Computed values

According to r2SCAN-D4//ωB97X-D3(BJ), gas-phase negative ion formation via e⁻ + SiClBrI → SiClI⁻ + Br (remark: not checked against measurements) has a thermodynamic threshold energy at 0 K of 0.87 eV.
According to B2GP-PLYP-D3(BJ)//ωB97X-D3(BJ), the gas-phase dissociative ionization e⁻ + SiF3(NiPr2) → SiF3⁺ + NiPr2 + 2 e⁻ (remark: not checked against measurements) has a thermodynamic threshold energy at 0 K of 13.60 eV.
At the B2GP-PLYP-D3(BJ)//ωB97X-D3(BJ) level, dissociative ionization of gaseous Ti(GeH3)Cl3 to TiCl3⁺ + GeH3 + 2e⁻ by electron impact (remark: not checked against measurements) shows a thermodynamic threshold energy at 0 K of 10.64 eV.
At the r2SCAN-D4//ωB97X-D3(BJ) level, the gas-phase dissociative electron attachment e⁻ + SiH3(Me-amd) → SiH2(Me-amd) + H⁻ (Me-amd: N,N'-dimethylacetamidinato) (remark: not checked against measurements) shows a thermodynamic threshold energy at 0 K of 2.99 eV.
At the B2GP-PLYP-D3(BJ)//ωB97X-D3(BJ) level, e + TiOF2 → F + TiOF+ + 2e (dissociative ionization, gas phase) (remark: not checked against measurements) shows a thermodynamic threshold energy at 0 K of 14.05 eV.
At the B2GP-PLYP-D3(BJ)//ωB97X-D3(BJ) level, the electron-induced heterolytic cleavage SnFI3 → SnI3⁺ + F⁻ in the gas phase (remark: not checked against measurements) shows a thermodynamic threshold energy at 0 K of 8.67 eV.
According to PBE0-D3(BJ)//ωB97X-D3(BJ), the gas-phase dissociative electron attachment e⁻ + SnCl2(NMe2) → SnCl(NMe2) + Cl⁻ (remark: not checked against measurements) has a thermodynamic threshold energy at 0 K of -1.22 eV.
According to B2GP-PLYP-D3(BJ)//ωB97X-D3(BJ), the gas-phase dissociative electron attachment e⁻ + Ga(NHMe)3 → Ga(NHMe)2⁻ + NHMe (remark: not checked against measurements) has a thermodynamic threshold energy at 0 K of 2.03 eV.
At the B2GP-PLYP-D3(BJ)//ωB97X-D3(BJ) level, the CF3CHCF3⁺ (isomerized) + OH + 2e⁻ channel in electron-impact ionization of gas-phase (CF3)2CHOH (parent molecule: hexafluoroisopropanol) (remark: this method's mean absolute error is over its lab check's limit) shows a thermodynamic threshold energy at 0 K of 13.34 eV.
According to r2SCAN-D4//ωB97X-D3(BJ), dissociative electron attachment to gas-phase SbS2 yielding S⁻ and SbS (remark: not checked against measurements) has a thermodynamic threshold energy at 0 K of 0.58 eV.
According to r2SCAN-D4//ωB97X-D3(BJ), the gas-phase dissociative ionization e⁻ + GeMe3(NSi2H6) → GeMe2(NSi2H6)⁺ + CH3 + 2 e⁻ (remark: not checked against measurements) has a thermodynamic threshold energy at 0 K of 9.32 eV.
At the ωB97M-V//ωB97X-D3(BJ) level, the gas-phase dissociative electron attachment e⁻ + benzotriazole → C6H4N3⁻ (SMILES c1ccc2c(c1)[N]N=N2) + H (remark: not checked against measurements) shows a thermodynamic threshold energy at 0 K of 0.98 eV.
According to ωB97M-V//ωB97X-D3(BJ), the gas-phase dissociative electron attachment e⁻ + GeMe(OH)2 → GeMe(OH) + OH⁻ (remark: not checked against measurements) has a thermodynamic threshold energy at 0 K of 0.96 eV.
According to ωB97M-V//ωB97X-D3(BJ), electron-impact ion-pair formation from gas-phase SiF2(OSiH3) yielding SiF2⁻ and rearranged SiH3O⁺ (remark: not checked against measurements) has a thermodynamic threshold energy at 0 K of 9.33 eV.
At the B2GP-PLYP-D3(BJ)//ωB97X-D3(BJ) level, the gas-phase dissociative electron attachment e⁻ + TiF4(OMe2) → TiF3(OMe2)⁻ (as loosely held pieces) + F (remark: not checked against measurements; a ground state's spin is unsure) shows a thermodynamic threshold energy at 0 K of 5.26 eV.
At the r2SCAN-D4//ωB97X-D3(BJ) level, the gas-phase dissociative electron attachment e⁻ + VCl3(SMe) → VCl3 + SMe⁻ (remark: not checked against measurements) shows a thermodynamic threshold energy at 0 K of 0.92 eV.